DFT results

Within GW (G₀W₀@PBEsol), InGaAl2Se6 (R3) (+2% uniaxial strain along [11-20], other dimensions held) (remark: doubtful: the step to a band edge, which was taken from another method's bands, may not hold here) is found to have a calculated smallest valence-to-conduction band gap at the same k-point of 0.804 eV.